According to PET-OMat-S (machine-learned potential), a neutral Hf$_{Fe}$ center in Hf$_{2}$MoFe$_{3}$ (R-3m, no. 166) (24-atom cell, chemical potentials of the pure elements) (remark: not the ground state) has a formation energy of 1.33 eV.
At the r2SCAN+SOC level, RuCu$_{5}$ (C2/m, no. 12) (remark: doubtful: it includes the strain energy of another functional's geometry) shows a formation energy of 0.13 eV/atom.
According to DFT-LDA, Y8As4PSe3 (R-3m) has a density of states within about 0.4 eV of the Fermi level of 0.296 states/eV per atom.
According to r2SCAN meta-GGA, Ba$_{4}$Pb$_{2}$Bi$_{5}$ (P2/m, no. 10) has a formation energy of -0.78 eV/atom.
At the BEEF-vdW level, a film, in (10-10) orientation, of CoAuSn$_{4}$ (approximately 8 Å thick, {211} in cubic notation, with bismuth replacing the outermost tin) (remark: doubtful: a label or description may not fit the structure that was computed) shows a work function of 4.38 eV.
At the HSE06 hybrid DFT level, the (100) surface plane of CaMn$_{2}$NP (Cmcm, no. 63) (film 5.3 angstroms in thickness) shows a computed band gap of 0.00 eV.
According to DFT (PBEsol), a Mn$_{Fe}$ center in a sheet of FeNiTe (1 out of 8) has a density of states within about 0.4 eV of the Fermi level of 0.714 states/eV per atom, a spin polarisation near the Fermi level of -16.38 % and a largest spin moment on one atom of 2.579 μB.
At the r2SCAN meta-GGA level, a S$_{F}$ center in LuF$_{3}$ (Pm-3m, no. 221) (1 out of 24) shows a net spin moment of the cell of 1 μB.
At the evGW@r2SCAN level, Ge8Se2TeS5 (Cm) (remark: doubtful) shows an onset of strong absorption (10 per μm) of 0.908 eV, a reflectance at 589 nm of 63.05 %, a refractive index at 589 nm of 5.019, an extinction coefficient at 589 nm of 4.255, a refractive index at 193 nm of 1.412 and an extinction coefficient at 193 nm of 2.130.
At the DFT (PBEsol) level, Sr$_{4}$AlGa$_{5}$ (Amm2, no. 38) shows a volume of 27.4 Å³/atom.
According to r2SCAN meta-GGA, a neutral Al vacancy (site 2 of 4) in Ga4Al4N7P (Cm) (32-atom cell) (remark: doubtful: a label or description may not fit the structure that was computed) has a mean outward shift of the defect site's first shell of neighbours of -0.002 Å and a largest shift of a host atom of 2.837 Å.
According to DFT-LDA, Cd substituting for Tl in CsTlCl2 (R3m) (14.3% Cd) has a net spin moment of the cell of 1 μB and a largest spin moment on one atom of 0.246 μB.
According to DFT (PBEsol), BeCN2 (I-4m2) (remark: without LO-TO splitting) has a highest zone-center phonon frequency of 2128 cm-1.
According to HSE06 hybrid DFT, Zr$_{2}$NiIr$_{3}$ (R-3m, no. 166) (remark: doubtful: it includes the strain energy of another functional's geometry) has an energy of mixing from ZrNi2 and ZrIr2 in the Fd-3m structure of -91.07 meV/atom.
At the r2SCAN meta-GGA level, BaSrSeTe (R3m, no. 160) shows a mean electron effective mass of 0.39 m_e.
According to DFT (PBEsol), the (100) surface plane of SrCuAsF (P4/nmm, no. 129) (film 10.2 angstroms in thickness) has a surface energy of 0.72 J/m2.